Computed values

formula	symmetry	method	crystallographic density Dx [g/cm^3]	average distance from each atom to its closest neighbor [Å]	lattice parameter along the a axis [Å]	cell parameter along the b axis [Å]	lattice parameter c [Å]	angle between the a and c axes of the conventional cell [°]
MgZn3W4S16	No. 5	r2SCAN meta-GGA	4.635	2.305	11.77	15.60	7.065	125.8
Sr4AsBr5	No. 12	r2SCAN meta-GGA	3.740	3.094	19.38	4.532	8.744	107.5